{"formula": "MgCa3N", "sg": "#221", "xc": "r²SCAN+D3(BJ)", "density of states N(E) averaged over approximately E_F ± 0.2 eV [states/eV per atom]": 0.627}
{"formula": "GaSc3N", "sg": "#194", "xc": "GGA-PBEsol", "density of states N(E) averaged over approximately E_F ± 0.2 eV [states/eV per atom]": 0.889, "Voigt–Reuss–Hill shear modulus [GPa]": 55.91, "modulus of elasticity (Hill average) [GPa]": 138.9, "elastic tensor component C11 [GPa]": 198.1, "elastic tensor component C12 [GPa]": 42.10, "elastic tensor component C13 [GPa]": 31.41}
{"formula": "Cu3InY2", "sg": "#99", "xc": "r²SCAN", "density of states N(E) averaged over approximately E_F ± 0.2 eV [states/eV per atom]": 0.583, "Drude ħω_p (rms average over x, y and z) [eV]": 4.051, "intraband plasma frequency ω_p (E ∥ ab) [eV]": 4.523, "Drude ħω_p (c-axis component) [eV]": 2.887, "ρ_0λ averaged over transport directions [10⁻¹⁶ Ω m²]": 15.76, "in-plane ρλ product [10⁻¹⁶ Ω m²]": 13.14}
{"formula": "Hg2MgS3", "sg": "#71", "xc": "TASK", "density of states N(E) averaged over approximately E_F ± 0.2 eV [states/eV per atom]": 0.191}
{"formula": "SnPdPtMg", "sg": "#216", "xc": "GGA-PBEsol", "density of states N(E) averaged over approximately E_F ± 0.2 eV [states/eV per atom]": 0.361, "average v_F [10⁵ m/s]": 9.261, "Voigt–Reuss–Hill shear modulus [GPa]": 33.77, "modulus of elasticity (Hill average) [GPa]": 93.83, "elastic tensor component C11 [GPa]": 155.3, "elastic tensor component C12 [GPa]": 134.5}
{"formula": "MoTiGe", "sg": "#25", "xc": "HSE", "density of states N(E) averaged over approximately E_F ± 0.2 eV [states/eV per atom]": 0.297}
{"formula": "Ti6RhTe2", "sg": "P-62m", "xc": "PBEsol+SOC", "density of states N(E) averaged over approximately E_F ± 0.2 eV [states/eV per atom]": 0.893}
{"formula": "Ga2In", "sg": "#227", "xc": "GGA-PBEsol", "density of states N(E) averaged over approximately E_F ± 0.2 eV [states/eV per atom]": 0.430}
{"formula": "InCu2AgS4", "sg": "#121", "case": "keeping the AgCu2GaS4 lattice", "xc": "LDA", "density of states N(E) averaged over approximately E_F ± 0.2 eV [states/eV per atom]": 0.596}
{"formula": "Al4MgCa", "sg": "#216", "xc": "LDA", "density of states N(E) averaged over approximately E_F ± 0.2 eV [states/eV per atom]": 0.440}
{"formula": "In2LaNC2", "sg": "#164", "xc": "HSE", "density of states N(E) averaged over approximately E_F ± 0.2 eV [states/eV per atom]": 0.680}
{"formula": "Sc3Ga", "sg": "Pm-3m", "xc": "r²SCAN", "density of states N(E) averaged over approximately E_F ± 0.2 eV [states/eV per atom]": 1.673, "average v_F [10⁵ m/s]": 1.928, "Drude ħω_p (rms average over x, y and z) [eV]": 3.546, "ρ_0λ averaged over transport directions [10⁻¹⁶ Ω m²]": 10.92}
{"formula": "WHf3N4", "sg": "#65", "xc": "LDA", "density of states N(E) averaged over approximately E_F ± 0.2 eV [states/eV per atom]": 0.298}
{"formula": "SrMgAg2In2", "sg": "P-3m1", "case": "+3% shear strain between [1-100] and [0001]", "xc": "r²SCAN", "density of states N(E) averaged over approximately E_F ± 0.2 eV [states/eV per atom]": 0.395, "total energy per atom referenced to zero strain [meV per atom]": 1.155, "σ_shear [GPa]": 0.516}
{"formula": "ZnZr2N", "sg": "#166", "xc": "HSE12s", "density of states N(E) averaged over approximately E_F ± 0.2 eV [states/eV per atom]": 0.375, "average v_F [10⁵ m/s]": 4.919}
{"formula": "Al5PtZn", "sg": "#123", "xc": "HSE", "remark": "doubtful: the k-mesh, or the interpolation on it, may be too coarse", "density of states N(E) averaged over approximately E_F ± 0.2 eV [states/eV per atom]": 0.373}
{"formula": "ZnPtTi", "sg": "#164", "xc": "r²SCAN", "density of states N(E) averaged over approximately E_F ± 0.2 eV [states/eV per atom]": 0.352, "Drude ħω_p (rms average over x, y and z) [eV]": 3.004, "intraband plasma frequency ω_p (E ∥ ab) [eV]": 3.258, "Drude ħω_p (c-axis component) [eV]": 2.418, "ρ_0λ averaged over transport directions [10⁻¹⁶ Ω m²]": 24.01, "in-plane ρλ product [10⁻¹⁶ Ω m²]": 20.64}
{"formula": "Ta5NbC4", "sg": "P4/m", "case": "at 3 GPa", "xc": "r²SCAN", "density of states N(E) averaged over approximately E_F ± 0.2 eV [states/eV per atom]": 0.393}
{"formula": "Tl2VF4", "sg": "#139", "case": "biaxial ε_∥ = +2.4%, (001) plane", "xc": "rMS-RPBEl", "density of states N(E) averaged over approximately E_F ± 0.2 eV [states/eV per atom]": 0.241, "spin polarisation in the vicinity of the Fermi level [%]": 95.76, "maximum local spin moment [Bohr magnetons]": 2.657}
{"formula": "ScBaO3", "sg": "#221", "xc": "LDA+SOC", "density of states N(E) averaged over approximately E_F ± 0.2 eV [states/eV per atom]": 1.067}
{"formula": "C15 Ir2La", "xc": "PBEsol+SOC", "density of states N(E) averaged over approximately E_F ± 0.2 eV [states/eV per atom]": 0.696}
{"formula": "Al3NiCo2", "sg": "#12", "case": "biaxial ε_∥ = -4.5%, (001) plane", "xc": "LDA", "density of states N(E) averaged over approximately E_F ± 0.2 eV [states/eV per atom]": 0.456, "total energy per atom referenced to zero strain [meV per atom]": 46.42, "half-trace of the in-plane stress tensor (compression negative) [GPa]": -15.02}
{"formula": "BaNa2Y", "sg": "P4/mmm", "xc": "HSE03", "remark": "doubtful: it relaxed to a cell whose proportions differ from the given one's by over 8%", "density of states N(E) averaged over approximately E_F ± 0.2 eV [states/eV per atom]": 1.191, "average v_F [10⁵ m/s]": 2.477}
{"formula": "HfTiSi", "sg": "P4/nmm", "case": "+0.8% uniaxial strain along [110]", "xc": "LDA", "density of states N(E) averaged over approximately E_F ± 0.2 eV [states/eV per atom]": 0.801, "total energy per atom referenced to zero strain [meV per atom]": 0.665, "axial stress under uniaxial loading (tensile positive) [GPa]": 1.808}
{"formula": "SnInAg", "sg": "#131", "xc": "LDA", "density of states N(E) averaged over approximately E_F ± 0.2 eV [states/eV per atom]": 0.355}
{"formula": "BiBaAs", "sg": "#11", "xc": "LDA", "remark": "doubtful", "density of states N(E) averaged over approximately E_F ± 0.2 eV [states/eV per atom]": 0.377}
{"formula": "W5Ti3", "sg": "#5", "xc": "r²SCAN", "density of states N(E) averaged over approximately E_F ± 0.2 eV [states/eV per atom]": 0.922}
{"formula": "Hf3S2SeTe3", "sg": "#146", "case": "biaxial ε_∥ = -3%, (0001) plane", "xc": "r²SCAN+rVV10", "density of states N(E) averaged over approximately E_F ± 0.2 eV [states/eV per atom]": 0.224}
{"formula": "Rh3Ca2P", "sg": "#166", "xc": "r²SCAN", "density of states N(E) averaged over approximately E_F ± 0.2 eV [states/eV per atom]": 0.469, "Drude ħω_p (rms average over x, y and z) [eV]": 4.125, "intraband plasma frequency ω_p (E ∥ ab) [eV]": 3.836, "Drude ħω_p (c-axis component) [eV]": 4.651, "ρ_0λ averaged over transport directions [10⁻¹⁶ Ω m²]": 14.53, "in-plane ρλ product [10⁻¹⁶ Ω m²]": 15.75}
{"formula": "Cu2Ni3Co", "sg": "#156", "xc": "r²SCAN", "density of states N(E) averaged over approximately E_F ± 0.2 eV [states/eV per atom]": 0.851, "spin polarisation in the vicinity of the Fermi level [%]": -64.64, "maximum local spin moment [Bohr magnetons]": 1.976}
{"formula": "indium nitride", "sg": "#187", "xc": "MS2", "density of states N(E) averaged over approximately E_F ± 0.2 eV [states/eV per atom]": 0.133}
{"formula": "WV", "sg": "#227", "case": "biaxial ε_∥ = +0.75%, (111) plane", "xc": "r²SCAN", "density of states N(E) averaged over approximately E_F ± 0.2 eV [states/eV per atom]": 0.909, "average v_F [10⁵ m/s]": 5.049, "total energy per atom referenced to zero strain [meV per atom]": 1.435, "half-trace of the in-plane stress tensor (compression negative) [GPa]": 2.079}